Calculated properties

Calculations on the prereaction complex for gas-phase formation of MoO2(CH3CH2O)Br and HBr from MoO2Br2 and CH3CH2OH by protonolysis (S = 0) with ωB97X-D3(BJ) yield a r(H–Br) for the bond made in the reaction of 2.63 Å and a MBO of the H–Br bond that forms in the reaction of 0.00. Calculations on the prereaction complex for gas-phase formation of Ti(CH3O)4 and HBr from Ti(CH3O)3Br and CH3OH by protonolysis (S = 0) with ωB97X-D3(BJ) yield a r(H–Br) for the bond made in the reaction of 2.66 Å and a MBO of the H–Br bond that forms in the reaction of 0.03. With ωB97X-D3(BJ), we obtain for the transition state for the gas-phase addition reaction WO2Cl2 + HBr → WO(OH)BrCl2 (singlet PES) a breaking H–Br bond length of 1.67 Å, a H–Br Mayer BO (bond being broken) of 0.54, a distance between the W and Br atoms of the bond being made of 2.93 Å, a MBO of the forming W–Br bond of 0.41, a distance between the H and O atoms of the bond being made of 1.26 Å and a MBO of the forming H–O bond of 0.38.